Calculated properties

Formula & Space group & Method & Result \\
\hline
monoclinic PaCe2Ca3P6 & C2/m, no. 12 & DFT (r2SCAN) & calculated E_g (with SOC) 0.00 eV \\
rhombohedral Zn15Co2Sc2 & R-3m, no. 166 & DFT (r2SCAN) & formation energy -0.2 eV per atom \\